First-principles data

Within r²SCAN, IrSiTe(001) surface (P2_1/c, monoclinic) (8.7 Å thin film) is found to have a mean distance to the nearest neighbour of 2.404 Å, a distance between the film's outermost nuclei of 7.299 Å and a shortest distance between two atoms of 2.273 Å.
A thin film exposing the (100) face of YAuCuSi2 (thickness ~10 Å, Cd replacing the outermost Au atoms) was studied in HSE, where its calculated band gap equals 0.00 eV.
Within r²SCAN, Sb_Se (8-fold site) in ZrSe2 (zirconium(IV) selenide) (P4/nmm, tetragonal) (substituted fraction x = 1/16) is found to have a calculated gap between filled and empty levels of 0.000 eV.
Ni_Cu in NbRh2Cu (P4/mmm, tetragonal) (substituted fraction x = 1/8) was studied in HSE, where its substitution energy equals -0.21 eV.
La4GaSb(100) surface (C2/c, monoclinic) (12.3 Å thin film) was studied in r²SCAN, where its mean distance to the nearest neighbour equals 3.148 Å, its distance between the film's outermost nuclei equals 11.09 Å and its shortest distance between two atoms equals 3.004 Å.
PtAg8(001) surface (I4/mmm, tetragonal) (4.0 Å thin film) was studied in r2SCAN+SOC (remark: doubtful: it includes the strain energy of another functional's geometry), where its surface energy equals 1.14 J/m².
Within r2SCAN+rVV10, Cd2Zn4S3Se3 (Cm) is found to have a median energy of the optical transitions of 6.092 eV.
Within HSE, Al_Ni^0 (next to 8 Al) in IrNi3CuAl5 (P4mm, tetragonal) (pure-element reservoirs, 40-atom supercell) (remark: doubtful: it includes the strain energy of another functional's geometry) is found to have a formation energy of 1.66 eV.
Within GGA-PBEsol, Zr substituting for Al in chalcopyrite AgAlSe2 (I-42d) (1 in 10) is found to have a substitution energy of 0.41 eV.
Zr_Ta (site 5 of 5) in Ta5C2N3 (Cm, monoclinic) (substituted fraction x = 1/15) was studied in r2SCAN-L (remark: doubtful: it includes the strain energy of another functional's geometry), where its substitution energy equals 0.25 eV.
Within GGA-PBEsol, CoAu5 (P4/mmm) (remark: without LO-TO splitting) is found to have a highest zone-center phonon frequency of 214 cm⁻¹.
A neutral La vacancy in LaRuIn5 (P4/mmm) (28-atom cell) was studied in GGA-PBEsol, where its density of states within about 0.4 eV of the Fermi level equals 0.549 states/eV per atom.